| compound | symmetry | method | result |
|---|---|---|---|
| Pt11AlGe24 | P2/m | r2SCAN meta-GGA | bulk modulus 119 GPa |
| MnIr₅ | P2/m, monoclinic | r2SCAN meta-GGA | bulk modulus 313 GPa |
| PbZrO₄ | P2₁2₁2, orthorhombic | r2SCAN meta-GGA | volume 12.8 Å³/atom |
| wolframite-type scandium tantalate | - | r2SCAN+rVV10 | formation energy from the elements -3.54 eV/atom |